Calculated properties

crystal & space group & theory & remark & result \\
\hline
TaMg$_2$N$_2$ & P$\bar{3}$m1, no. 164 & vdW-DF-cx & - & computed band gap 0.0 eV \\
Ni(111) on HfO2(001) (tetragonal zirconia structure) & - & r2SCAN+rVV10 & this method failed a lab check: a work of adhesion's change between two substrates & ideal work of separation (W$_{sep}$) 1.40 J/m²; work of adhesion W$_{ad}$ (at most 2γ_metal) 1.40 J/m²; Young's contact angle 116 deg \\